Calculated properties

Formula & Case & Theory & net spin magnetization summed over all F sites [electrons] & net spin magnetization summed over all Hf sites [electrons] & net spin magnetization summed over all O sites [electrons] & net spin magnetization summed over all Ti sites [electrons] \\
\hline
monoclinic hafnium oxide & fluorine on the oxygen site paired with titanium on the hafnium site, charge 0, spin 1/2, on the O site with 3 Hf at a mean 2.08 Å, about C1 symmetry & r²SCAN on HSE06 geometries & 0.02 & 0.02 & 0.06 & 0.90 \\